Simulation summary

AuAl₂ (gold dialuminide) (Fm-3m, #225), Au monovacancy (V_Au) by PBEsol + dilute-defect thermodynamics (remark: not checked against measurements) => effective E_f of the defect in stoichiometric material at low T 1.97 eV
Os2Al3 (I4/mmm), Os on Al's site, the 2a Al site by RPBE + dilute-defect thermodynamics (remark: not checked against measurements) => effective E_f of the defect in stoichiometric material at low T 1.29 eV
Al₂Sc (Fd-3m, #227), Al self-interstitial (Alᵢ) by r2SCAN + dilute-defect thermodynamics (remark: not checked against measurements; a host atom left its site as it relaxed) => effective E_f of the defect in stoichiometric material at low T 3.89 eV
Zr4Al3 (P6/mmm), interstitial Zr, having pushed one Al off its site by PBEsol + dilute-defect thermodynamics (remark: not checked against measurements) => effective E_f of the defect in stoichiometric material at low T 4.70 eV
Al₈Mo₃ (C2/m, #12), antisite Mo on the Al sublattice (Mo_Al), Al site, Wyckoff position 4i, nearest neighbor Mo at 2.55 Å, β = 101° by PBEsol + dilute-defect thermodynamics (remark: not checked against measurements) => effective E_f of the defect in stoichiometric material at low T 2.03 eV
Al₆Re (Cmcm, #63), Al monovacancy (V_Al), Al(8g) site by RPBE + dilute-defect thermodynamics (remark: not checked against measurements) => effective E_f of the defect in stoichiometric material at low T 2.05 eV
Hf2Si (I4/mcm), interstitial Hf by PBEsol + dilute-defect thermodynamics (remark: not checked against measurements) => effective E_f of the defect in stoichiometric material at low T 7.12 eV
AlZr₃ (Pm-3m, #221), Al self-interstitial (Alᵢ) by PBEsol + dilute-defect thermodynamics (remark: not checked against measurements; a host atom left its site as it relaxed) => effective E_f of the defect in stoichiometric material at low T 4.09 eV
PdAl (P213), interstitial Al by r2SCAN + dilute-defect thermodynamics (remark: not checked against measurements) => effective E_f of the defect in stoichiometric material at low T 3.87 eV
Al₃Sc (scandium trialuminide) (Pm-3m, #221), Al monovacancy (V_Al) by PBEsol + dilute-defect thermodynamics (remark: not checked against measurements) => effective E_f of the defect in stoichiometric material at low T 1.27 eV
RhSi (rhodium monosilicide) (Pnma, #62), Si self-interstitial (Siᵢ) by r2SCAN + dilute-defect thermodynamics (remark: not checked against measurements; may not be converged with the cell's size; may depend on the cell's size) => effective E_f of the defect in stoichiometric material at low T 2.78 eV
RuAl (ruthenium monoaluminide) (Pm-3m, #221), Al self-interstitial (Alᵢ), one host Ru atom pushed out of its lattice position by RPBE + dilute-defect thermodynamics (remark: not checked against measurements; may not be converged with the cell's size; may depend on the cell's size) => effective E_f of the defect in stoichiometric material at low T 5.21 eV
TiSi₂ (titanium disilicide) (Cmcm, #63), Si monovacancy (V_Si), Si (4c), 1NN: Si, 2.38 Å by PBEsol + dilute-defect thermodynamics (remark: not checked against measurements) => effective E_f of the defect in stoichiometric material at low T 1.03 eV
Al₃Ni (Pnma, #62), Al monovacancy (V_Al), Al 4c site by r2SCAN + dilute-defect thermodynamics (remark: not checked against measurements) => effective E_f of the defect in stoichiometric material at low T 1.50 eV
W₅Si₃ (pentatungsten trisilicide) (I4/mcm, #140), antisite W on the Si sublattice (W_Si), Wyckoff position 4a of Si by PBEsol + dilute-defect thermodynamics (remark: not checked against measurements) => effective E_f of the defect in stoichiometric material at low T 1.60 eV
RuSi (Pm-3m), interstitial Ru by RPBE + dilute-defect thermodynamics (remark: not checked against measurements; a host atom left its site as it relaxed; may not be converged with the cell's size) => effective E_f of the defect in stoichiometric material at low T 7.85 eV
AlCu (C2/m, #12), antisite Al on the Cu sublattice (Al_Cu), Cu site, Wyckoff position 4i, nearest neighbor Al at 2.49 Å, β = 125° by r2SCAN + dilute-defect thermodynamics (remark: not checked against measurements) => effective E_f of the defect in stoichiometric material at low T 0.55 eV
ZrSi₂ (zirconium disilicide) (Cmcm, #63), zirconium displaced off-center from the silicon lattice site, Si (4c), 1NN: Si, 2.39 Å by PBEsol + dilute-defect thermodynamics (remark: not checked against measurements) => effective E_f of the defect in stoichiometric material at low T 3.91 eV
Al₃Ni₅ (Cmmm, #65), Al monovacancy (V_Al), Al 2b site, a < b by PBEsol + dilute-defect thermodynamics (remark: not checked against measurements) => effective E_f of the defect in stoichiometric material at low T 1.61 eV
Al₃Pd₂ (P-3m1, #164), antisite Al on the Pd sublattice (Al_Pd) by RPBE + dilute-defect thermodynamics (remark: not checked against measurements) => effective E_f of the defect in stoichiometric material at low T 0.55 eV
RhAl (rhodium aluminide) (Pm-3m, #221), antisite Al on the Rh sublattice (Al_Rh) by PBEsol + dilute-defect thermodynamics (remark: not checked against measurements) => effective E_f of the defect in stoichiometric material at low T 3.10 eV
CuAl₂ (copper dialuminide) (I4/mcm, #140), antisite Al on the Cu sublattice (Al_Cu) by PBEsol + dilute-defect thermodynamics (remark: not checked against measurements) => effective E_f of the defect in stoichiometric material at low T 0.67 eV
Rh₂Si (Pnma, #62), Rh self-interstitial (Rhᵢ) by RPBE + dilute-defect thermodynamics (remark: not checked against measurements; a host atom left its site as it relaxed; may depend on the cell's size) => effective E_f of the defect in stoichiometric material at low T 4.03 eV
Al₃Zr (zirconium trialuminide) (I4/mmm, #139), antisite Zr on the Al sublattice (Zr_Al), D0_23-ordered, aluminum site at Wyckoff 4e by PBEsol + dilute-defect thermodynamics (remark: not checked against measurements) => effective E_f of the defect in stoichiometric material at low T 1.58 eV
Al₃Cu₂ (P-3m1, #164), antisite Cu on the Al sublattice (Cu_Al), Wyckoff position 1a of Al by r2SCAN + dilute-defect thermodynamics (remark: not checked against measurements) => effective E_f of the defect in stoichiometric material at low T 0.30 eV
ZrSi (zirconium monosilicide) (Cmcm, #63), Zr self-interstitial (Zrᵢ), one host Si atom pushed out of its lattice position by RPBE + dilute-defect thermodynamics (remark: not checked against measurements; may not be converged with the cell's size) => effective E_f of the defect in stoichiometric material at low T 7.71 eV
Pt₂Si (diplatinum silicide) (I4/mmm, #139), antisite Si on the Pt sublattice (Si_Pt) by PBEsol + dilute-defect thermodynamics (remark: not checked against measurements) => effective E_f of the defect in stoichiometric material at low T 2.73 eV
HfSi₂ (hafnium disilicide) (Cmcm, #63), Si monovacancy (V_Si), Si (4c), 1NN: Si, 2.39 Å by r2SCAN + dilute-defect thermodynamics (remark: not checked against measurements) => effective E_f of the defect in stoichiometric material at low T 0.61 eV
Mo₅Si₃ (pentamolybdenum trisilicide) (I4/mcm, #140), antisite Mo on the Si sublattice (Mo_Si), Wyckoff position 4a of Si by RPBE + dilute-defect thermodynamics (remark: not checked against measurements) => effective E_f of the defect in stoichiometric material at low T 1.90 eV
Zr₂Si (dizirconium silicide) (I4/mcm, #140), Zr self-interstitial (Zrᵢ) by PBEsol + dilute-defect thermodynamics (remark: not checked against measurements) => effective E_f of the defect in stoichiometric material at low T 5.96 eV
Al4Ca (I4/mmm), interstitial Ca by PBEsol + dilute-defect thermodynamics (remark: not checked against measurements) => effective E_f of the defect in stoichiometric material at low T 3.75 eV
AlMo₃ (Pm-3n, #223), antisite Mo on the Al sublattice (Mo_Al) by RPBE + dilute-defect thermodynamics (remark: not checked against measurements) => effective E_f of the defect in stoichiometric material at low T 1.26 eV